DFT results

| crystal | system | functional | remark | ZPE-uncorrected reaction energy (electronic energies only) [eV] | Gibbs free energy change at 200 °C for gaseous reactants and products each at 1 bar [eV] | Gibbs free energy change at 300 °C for gaseous reactants and products each at 1 bar [eV] | Gibbs free energy change at 400 °C for gaseous reactants and products each at 1 bar [eV] |
|---|---|---|---|---|---|---|---|
| the reaction Ni(dmap)2(g) + 2 Al(CH3)3(g) → Ni(s) + 2 Al(dmap)(CH3)2(g) + C2H2(g) + 2 H2(g) | dmap: 1-dimethylamino-2-propoxide | optB88-vdW//rev-vdW-DF2 | this method missed its lab check, putting depositions too far uphill | -0.96 | -2.27 | -2.47 | -2.68 |